Simulation summary

Formula, Symmetry, Method, Result
K4SiSe4, P42/nmc, r2SCAN+rVV10, E_hull 20 meV/atom; cohesive energy per atom 3.40 eV atom⁻¹; volumetric mass density 2.95 g/cm^3
K2NaLiS2, "Ibam, orthorhombic", r2SCAN, mean net atomic charge of K from Bader analysis 0.79 e; mean net atomic charge of Na from Bader analysis 0.81 e; mean net atomic charge of Li from Bader analysis 0.88 e; mean net atomic charge of S from Bader analysis -1.63 e